Computed values

With DFT-HSE06, we obtain for Pd on Zr's site in monoclinic ZrO2 [P21/c] (net spin 2 μB at charge +2 and 1 μB at charge +1, in a metastable form at charge +1) (remark: the same atoms are lower as another defect; from an extrapolated curve; such values missed their lab check) an E_rel (q = +2, from the q = +1 geometry) of 0.95 eV and a HR factor, q = +2, starting at the q = +1 geometry of 27.
Calculations on an O atom (bonded to 2 Ga and 1 Zn; 3.89 Å from the defect) at an O vacancy with two H 3.6 and 3.9 Å away (charge +2; as one H on metal and a hydroxyl; the missing O was bonded to 1 In and 3 Zn; the metals nearest to the vacant site are Zn at 1.7 Å, Zn at 2.2 Å, Zn at 2.2 Å, In at 2.5 Å and Zn at 3.0 Å) in amorphous oxide with a metal composition of In:Ga:Zn = 2:1:3 with DFT-r2SCAN (remark: such values missed their lab check; a learned potential made the glass) yield a ¹⁷O quadrupolar coupling constant C_Q of 4.76 MHz and a quadrupole asymmetry parameter η of 0.46.